DFT results

Within DFT (r2SCAN), tin substituted for titanium at the (131) twin boundary in C54-structured TiSi2 (A = 0.73 nm² per solute, unit cell set with c > b > a) (remark: not checked against measurements) is found to have a ΔE_seg for the lowest-energy segregation site, bulk TiSi2 substitutional reference (negative = attractive) of -0.48 eV.